DFT results

Q: What does r2SCAN+rVV10 give for AuSb3 (space group R-3m, No. 166)?
A: The shear elastic modulus is 31 GPa and the Young's modulus E is 83 GPa.